Calculated properties

Calculations on AgNiAuO4 (P2/m) with r²SCAN yield a calculated density of 6.96 g/cm3, a decomposition energy ΔE_d (compound minus competing phases) of 69 meV atom⁻¹ and a cohesive energy of 3.64 eV atom⁻¹.
Calculations on hexagonal yttrium orthoaluminate with r²SCAN yield a shear modulus G of 90 GPa and a Young's modulus (Y) of 233 GPa.